Simulation summary

La3GaAl4O12 (Cm)
functional: HSE
average distance between La and its 7 nearest neighbours: 2.537 Å
average distance between Ga and its 7 nearest neighbours: 2.397 Å

SrLaAgZn (Pm)
functional: GGA-PBEsol
average distance between La and its 7 nearest neighbours: 3.219 Å